Computed values

Task: estimate the r2SCAN with spin–orbit coupling result for AgBr6Cs (#2).
Answer: valence spin splitting 0.00 meV, valence spin splitting coefficient α 0.00 eV Å, conduction spin splitting 0.00 meV and conduction spin splitting coefficient α 0.00 eV Å

Task: estimate the r2SCAN with spin–orbit coupling result for Ba3ScBi3 (P21/c).
Answer: valence spin splitting 0.00 meV, valence spin splitting coefficient α 0.00 eV Å, conduction spin splitting 0.00 meV and conduction spin splitting coefficient α 0.00 eV Å